Calculated properties

When Sc4O (space group Pm-3m) is calculated with HSE06, the V/N is 19.0 A^3/atom.
We ran GFN1-xTB (tight binding) on rhombohedral Ge9C (space group R3m) (uniaxial strain ε = -1.6% along [0001]) and found that its V/N is 21.9 A^3/atom.
When tetragonal zirconium titanium platinum silicide (ZrTiPt2Si2) (space group P-4m2) is calculated with PBEsol, the V/N is 17.6 A^3/atom.
We ran SCAN+rVV10 on tetragonal ordered Cs0.5Rb0.5F (space group P4/mmm) and found that its V/N is 21.1 A^3/atom.
When tetragonal Ba4GeP (space group P4/mmm) is calculated with MACE-MPA-0 (machine-learned potential), the V/N is 40.0 A^3/atom.
We ran HSE06+D3(BJ) on monoclinic HfTeSe (space group C2/m) (at 6 gigapascals) and found that its V/N is 23.3 A^3/atom.
We ran PBEsol on cubic ordered RuGa0.5Al0.5 (space group Fm-3m) and found that its V/N is 13.3 A^3/atom.
When orthorhombic aluminum tantalum niobium selenide (Al2TaNbSe8) (space group Immm) is calculated with HISS+SOC, the V/N is 23.1 A^3/atom.